First-principles data

The (11-20) surface of HgZnSSe (space group P3m1) (8.0 Å film) was studied in PBE, where its ionization energy equals 5.63 eV. the (010) Al2B3P5 surface (space group Cm, monoclinic) (6.8 Å thick film) was studied in PBE+D3, where its ionization energy equals 5.46 eV.